DFT results

Q: What does rev-vdW-DF2//r2SCAN+rVV10 give for the reaction N-H* + MgCp2 → N-Mg(C5H5)* + CpH (first ligand exchange) on TiN(111), with a full layer of NH in the places of the next N (A = 0.93 nm² per surface cell) (remark: not checked against measurements)?
A: The adsorption energy prior to reaction, negative for binding is -0.46 eV, the reaction energy after desorption of the gaseous product, relative to the separated reactants is -0.68 eV, the pre-desorption reaction energy, from separated reactants to adsorbed products is -1.08 eV and the desorption energy of the gas-phase product is 0.41 eV.

Q: What does r²SCAN give for Zr-substituted GaN (P63mc, Ga-site dopant fraction 1.39%, dopant density 6.1×10²⁰ cm⁻³) (periodic neutral impurities, r2SCAN lattice of the undoped host) (remark: not checked against measurements)?
A: The difference in Fermi level depth in the conduction band (with SOC minus without, undoped host, rigid bands, equal electron count) is 0.000 eV.

Q: What does r²SCAN give for interstitial hydrogen paired with off-centre substitutional oxygen on the nickel site in NiSi (Pnma, no. 62) (MnP prototype, 96 atoms in the defect-free supercell)?
A: The d(H–O) in the lowest-energy structure found is 2.53 angstrom.

Q: What does r²SCAN give for the Al_C-C_i complex in cubic diamond (C) (most stable geometry for each charge state)?
A: The algebraically smallest eigenvalue of P_ij, the elastic dipole tensor, in the 0 charge state (positive if the crystal expands) is 24.8 eV, the median of the three elastic dipole tensor eigenvalues for the defect with charge 0 (positive when the crystal tends to expand) is 55.0 eV and the maximum eigenvalue of the elastic dipole tensor P_ij for q = 0 (positive = expansive) is 83.7 eV.

Q: What does PBE0-D3(BJ)//ωB97X-D3(BJ) give for the gas-phase reaction Ta(OH)Cl4 + H2O → Ta(OH)2Cl3 + HCl (remark: the same calculation in ωB97M-V missed its lab check on activation energies; the saddle lies below the separated products)?
A: The enthalpy of the singlet transition state relative to the separated reactants at 298 K is -0.4 kJ/mol.

Task: estimate the r2SCAN-D4//ωB97X-D3(BJ) result for the gas-phase protolysis RuCl3F + HF → RuCl2F2 + HCl (remark: the same calculation in ωB97M-V missed its lab check on transition metals' reaction enthalpies; a ground state's spin is unsure).
Answer: ΔH_rxn at 298 K 6.1 kJ/mol

Task: estimate the HSE06 on r2SCAN geometries result for an In atom (with a share of the trapped electrons; neighbours O at 2.09, 2.13, 2.15 and 2.62 Å; nearest metal In at 2.88 Å; 3.48 Å from the defect) at interstitial H (charge -1; as a hydroxyl; nearest metals Ga at 2.5 Å, In at 2.6 Å, In at 2.7 Å, In at 3.0 Å and In at 3.2 Å) in a-InGaZnO (In:Ga:Zn = 2:3:1) (remark: such values missed their lab check, which had only other elements; a learned potential made the glass; it may ionize in a larger cell; metals trap two of the electrons, and in HSE06 such forms are almost never as stable as charge +1; the sign means little, as η is near 1).
Answer: ¹¹⁵In C_Q -299 MHz and electric field gradient asymmetry parameter 0.95

Task: estimate the r2SCAN+rVV10 result for the reaction O-Ta(NMe2)4* + O → O-Ta(NMe2)3(NMeCH2)* + OH (hydrogen abstraction by a radical; following O-H* + Ta(NMe2)5 → O-Ta(NMe2)4* + HNMe2; the grafted Ta is bonded to one O of the surface) on hydroxylated α-cristobalite SiO2(101) with 4.9 single silanols per nm² (A = 1.63 nm² per surface cell) (remark: other bonds change too).
Answer: zero-point energy correction to the reaction energy from the separated reactants to the separated products -0.12 eV

Q: What does HISS + one-dimensional multiphonon theory with HSE06 coupling give for V_Ti in anatase TiO2 (I4_1/amd, no. 141) (total spin moment of 1 μB in the -3 charge state and 0 μB in the -4 charge state) (remark: one charge is never the lowest (negative U); the host also self-traps holes; from an extrapolated curve; near or past the s-wave limit, so it only shows fast capture; such values missed their lab check badly, and real capture can be far faster)?
A: The σ_p (direct multiphonon, 300 K, q = -4) is 2.1e-13 cm².

Q: What does r2SCAN ΔSCF give for an O atom (neighbours Zn at 1.91 Å (which has 4 O), Zn at 2.00 Å (4 O), Zn at 2.01 Å (4 O), In at 2.13 Å (4 O); 2.89 Å from the defect) at an O vacancy (charge 0; the missing O was bonded to 1 In and 2 Zn; nearest metals Zn at 1.4 Å, Zn at 1.7 Å, In at 1.9 Å, Zn at 3.4 Å and Zn at 3.5 Å) in amorphous In-Zn mixed oxide with a molar In-to-Zn ratio of 1:1 (remark: not checked against measurements; a learned potential made the glass)?
A: The O 1s core-level binding energy shift relative to the O average in the defect-free film is 0.09 eV.

Task: estimate the HSE06 on r2SCAN geometries result for an O atom (bonded to 1 In and 3 Zn; 2.95 Å from the defect) at interstitial H (charge -1; as H on metal; nearest metals Zn at 1.7 Å, Zn at 1.7 Å, Zn at 2.5 Å, Zn at 2.7 Å and In at 3.0 Å) in a-InGaZnO (In:Ga:Zn = 2:1:3) (remark: such values missed their lab check; a learned potential made the glass; usually not the lowest form at this charge; includes a lasting rearrangement of the glass).
Answer: ¹⁷O quadrupolar coupling constant C_Q 3.39 MHz

Task: estimate the GGA-PBEsol result for the step edge parallel to [001] between (110) terraces of Ir (Fm-3m, no. 225) (non-reconstructed (650) vicinal slab, 1 ML step height, 14.9 Å terrace width).
Answer: step relaxation energy per period (unrelaxed minus relaxed) 69 meV, number of extra broken bonds per step period relative to the terraces (3.25 Å cutoff) 1, step-edge repeat length 3.84 angstrom and ledge height 1.36 angstrom

Q: What does r²SCAN give for heavily Se-doped 4H-SiC (P6_3mc) with 6.25% substitution on the Si sublattice (3.0×10²¹ cm⁻³) (charge-neutral periodic doping, quasicubic site bonded to 4 carbon atoms, cell fixed to the undoped r2SCAN lattice, dopant site symmetry m, no spin-orbit interaction) (remark: not checked against measurements; another form is close in energy, and other methods may prefer it)?
A: The doping-induced shift of the lowest sublevel of the split valence band edge is -0.097 eV, the spectral weight of the lowest sublevel of the split valence band edge is 43 %, the shift of the second-lowest VBM sublevel (doped − undoped) is 0.022 eV and the spectral weight carried by the second-lowest component of the split valence band maximum is 38 %.

Q: What does PBEsol on HSE06 geometries give for the Si_Zr-V_O complex in monoclinic ZrO2 (q = -1, S = 1/2, 3-fold coordinated O site with a mean Zr–O distance of 2.09 Å, approximate C1 symmetry)?
A: The net spin magnetization summed over all O sites is 0.26 electrons, the net spin magnetization summed over all Si sites is 0.45 electrons and the net spin magnetization summed over all Zr sites is 0.29 electrons.

Task: estimate the HSE06 ΔSCF on r2SCAN+rVV10 geometries result for an F atom (bonded to W; F-W 1.82 Å) of intact adsorbed WF6 on monoclinic HfO2(-111) fluorinated to 18.3 F atoms/nm² (θ = 0.76 nm⁻²) (remark: its lab check passed, but had no case like this; the surface is metastable, as it has a lower form; a bond of the surface opens; less sure, as electrons probably drifted into a level that the hole pulls down).
Answer: F 1s core ionization energy (relative to the vacuum level of the surface with no adsorbate, calibrated using one experimental peak) 693.95 eV

Q: What does rev-vdW-DF2 give for the reaction CH3CH(CH3)OH* → CH3C(CH3)OH* + H* on Rh(111) precovered with 1.9 (EtCp) per nm² (1.57 nm² cell)?
A: The r(C···H) of the scissile bond in the transition structure is 1.57 angstrom, the ν‡ (magnitude of the imaginary frequency, fixed slab) is 888 1/cm, the net Bader charge of the adsorbate at the transition state is -0.05 e and the zero-point vibrational energy correction to the forward reaction barrier is -0.19 eV.

Q: What does RPBE//rev-vdW-DF2 give for the reaction Si3H8* + F* → SiH3SiH2SiH2* + HF* on Si-terminated TaSi2(10-12) precovered with 15.7 F per nm² (in-plane cell area 1.53 nm²) (remark: the surface itself rearranges; the layer rearranges into a lower form than its reference; the layer has a lower arrangement that the search missed; the barrier may be far too high, as the path may not begin at the reactant's lowest pose; the layer rearranges into a higher form than its reference, and a lower one may exist; the search may have missed a lower arrangement of the layer; may include a further rebuilding of the surface)?
A: The reverse activation energy relative to the separately adsorbed products is 2.30 eV.

Task: estimate the r2SCAN+rVV10 with PBEsol's Born charges and ε∞ result for Be-doped rock-salt ZnO (4 Be replacing Zn in 16 formula units) (single stress-free SQS, space group P1, pseudocubic axes a ≤ b ≤ c, single-domain response at 0 K and constant strain) (remark: not checked against measurements; the rock-salt cell is probably only metastable; the rock-salt cell is far from its ideal form; functionals give different forms of the rock-salt cell).
Answer: differential permittivity along c averaged over fields from −1 to +1 MV/cm 35.3, induced dipole moment per unit volume at 1 MV/cm along +c or −c, whichever is dielectrically stiffer 2.45 μC/cm², stored energy density U for a 1 MV/cm field in the less polarizable sense of the c axis 1.09 J/cm³, induced polarization at 1 MV/cm in the softer direction along the c axis 3.62 μC/cm² and stored energy density W at E = 1 MV/cm (E ∥ c, softer sense) 1.78 J/cm³

Task: estimate the transition-state theory on r2SCAN+rVV10 result for the reaction P=O + H2 → P(H)-OH of one molecule with one P=O bond in phosphosilicate glass with one P to eight Si (modelled as Si32P4O74) (at one 1.45 Å bond picked as typical, with the attacked P bonded to O at 1.45, O at 1.57, O at 1.58 and O at 1.58 Å, and the double bond's O to 1 P) (remark: not checked against measurements; the glass is a bond-switching model; no tunnelling or back reaction).
Answer: log10 of the pre-exponential factor in s⁻¹ at 900 °C, including the zero-point contribution 11.0

Q: What does HSE06 on r2SCAN geometries give for an O atom (bonded to 2 Ga and 1 Zn at 1.84 to 1.94 Å) in amorphous Ga-Zn mixed oxide with a molar Ga-to-Zn ratio of 1:2 (defect-free, melt-quenched sample 7) (remark: such values missed their lab check; a learned potential made the glass)?
A: The ¹⁷O quadrupolar coupling constant C_Q is 5.33 MHz.

Task: estimate the RPBE//rev-vdW-DF2 result for the reaction HfCp2Cl2* → HfCpCl2* + (Cp)* on Si-terminated HfSi(210) (axes b < c < a) (remark: DFT didn't follow the whole path).
Answer: activation energy (E_a) relative to the adsorbed reactant state 1.03 eV and transition-state energy referenced to the vapour-phase reactant 0.82 eV

Task: estimate the r2SCAN+rVV10 result for a 3-atom Au cluster on W(110), with half a layer of O in threefold hollows (2×1) (lowest heaped or upright form).
Answer: closest Au···Au contact within the cluster 2.63 angstrom, distance to the nearest surface W atom 2.71 angstrom, overall charge state of the cluster from Bader charge analysis -0.75 e, cluster-projected net spin moment, Hirshfeld scheme 0.0 Bohr magnetons and E_adh (vs. isolated cluster at its as-adsorbed geometry, positive if bound) 6.21 eV

Q: What does HSE06 ΔSCF on r2SCAN geometries give for an In atom (neighbours O at 2.02, 2.04, 2.16 and 2.38 Å; H at 1.78 Å; nearest metal Zn at 3.11 Å; 1.78 Å from the defect) at an O vacancy holding two H (charge 0; as two H on metals; the missing O was bonded to 3 In; nearest metals In at 2.1 Å, In at 2.2 Å, In at 2.2 Å, In at 3.0 Å and In at 3.4 Å) in a-InGaZnO (In:Ga:Zn = 4:1:1) (remark: not checked against measurements; a learned potential made the glass)?
A: The In 3d core-level binding energy shift relative to the In average in the defect-free film is -0.10 eV.

Q: What does PBEsol on r2SCAN geometries give for the recoil ejection of GeH from the surface of Ge(100)-(2×1) with 0.5 ML SH and 0.5 ML H, one of each on every dimer, SH on the same side of every dimer in the row (GeH recoiling as a unit along the outward normal, bound to the surface by 3 Ge–Ge bonds, its Ge initially 2.34 Å below the uppermost atom, 1.28 nm² supercell at 0 K) (remark: the same calculation in r2SCAN missed its lab check on differences between elements' cohesive energies)?
A: The frozen-geometry removal energy E_rem of neutral GeH is 5.55 eV.